First-principles data

Q: What does HSE06 give for Cu2CoTeO6 [C2/c]?
A: The calculated band gap is 1.6 eV.

Q: What does r²SCAN+U shifted to the HSE06 gap give for CsFeF4 [P4/nmm]?
A: The onset of direct absorption at 1 per μm is 5.09 eV, the calculated onset above band gap is 0.21 eV, the onset of direct absorption at 10 per μm is 5.70 eV, the direct absorption at 589 nm is 0.00 per μm and the efficiency of an ideal solar cell 0.5 μm thick by direct absorption is 0.0 %.

Q: What does r²SCAN+rVV10 give for Fr4RuO4 [I4/m]?
A: The field gradient Vzz (O) is -1.72 ×10²¹ V/m², the field gradient's asymmetry (O) is 0.96, the quadrupole coupling size (O) is 1.07 MHz and the highest NQR line (O) is 0.284 MHz.

Task: estimate the r2SCAN result for LaSc4 [I4/m].
Answer: plasma frequency 2.51 eV, rms Fermi velocity 2.09 ×10⁵ m/s, resistivity times mean free path 17.3 ×10⁻¹⁶ Ω m², lowest plasma frequency 2.35 eV, highest plasma frequency 2.80 eV and resistivity times mean free path along best axis 13.8 ×10⁻¹⁶ Ω m²

Task: estimate the r2SCAN result for PdAu3Ga3 [C2/m].
Answer: unscreened plasma energy of free electrons 4.20 eV, least unscreened plasma energy over polarisations 3.94 eV, lowest plasmon 12.07 eV, plasmonic quality −ε1/ε2 at 633 nm 0.45, sunlight absorbed by an opaque piece 34 % and daylight through a 10 nm film 20 %

Task: estimate the r2SCAN result for NaMn5Se8 [Cm].
Answer: net moment 1.4 μB per atom

Experiment gives Ba2HgS3 (Pnma) a density of 5.65 g/cm³ (orthorhombic, X-ray density).
Q: What does r²SCAN+rVV10 give for Ba2HgS3 [Pnma]?
A: The energy above hull is 0.0 meV/atom, the cohesive energy is 4.16 eV/atom, the density is 5.67 g/cm³ and the formation energy with spin-orbit coupling is -1.765 eV/atom.

Q: What does r²SCAN+rVV10 give for Ba6As3S [P21/c]?
A: The field gradient Vzz (S) is -1.44 ×10²¹ V/m², the field gradient's asymmetry (S) is 0.90, the quadrupole coupling size (S) is 2.42 MHz and the highest NQR line (S) is 1.37 MHz.

Task: estimate the r2SCAN result for the 193Ir Mössbauer resonance in ZrTaMoIr [F-43m].
Answer: isomer shift against Ir metal (Ir) 1.32 mm/s and quadrupole splitting (Ir) 0.00 mm/s

Task: estimate the r²SCAN+rVV10 shifted to the HSE06 gap result for BaSnS2 [Pmn2_1].
Answer: refractive index at 589 nm (along a) 3.48, refractive index at 589 nm (along b) 3.08 and refractive index at 589 nm (along c) 2.73

Task: estimate the r2SCAN result for Ti2NbNi2 [P4/mbm].
Answer: states at the Fermi level per eV per atom of its element (Ti 3d) 0.76, states at the Fermi level per eV per atom of its element (Nb 4d) 0.83 and states at the Fermi level per eV per atom of its element (Ni 3d) 0.37

Task: estimate the r²SCAN+rVV10 shifted to the HSE06 gap result for Tl2AgI3 [R-3].
Answer: refractive index at long wavelengths 2.48, electronic permittivity 6.16, refractive index at 589 nm 2.66, birefringence at long wavelengths 0.025, birefringence at 589 nm 0.030 and Abbe number 11

Task: estimate the r²SCAN+U result for Gd2V2O7 [C2].
Answer: electron density of states mass 8.1 m_e, effective density of conduction states at 300 K 5.8e+20 per cm³, distance to the next conduction band of its spin 0.01 eV, distance to the conduction bottom of the other spin 1.00 eV, hole mass 4.3 m_e and hole density of states mass 3.0 m_e

Q: What does r2SCAN give for Mg5Ag5Zn2 [R-3m]?
A: The field gradient Vzz (Zn) is -2.22 ×10²¹ V/m², the field gradient's asymmetry (Zn) is 0.00, the quadrupole coupling size (Zn) is 6.56 MHz and the highest NQR line (Zn) is 1.97 MHz.

Task: estimate the r2SCAN result for Sc3O2F5 [Pnma].
Answer: volume 11 Å³ per atom

Q: What does r²SCAN+U give for Co3TiO8 [P6_3mc]?
A: The mean electron mass is 28.00 electron masses.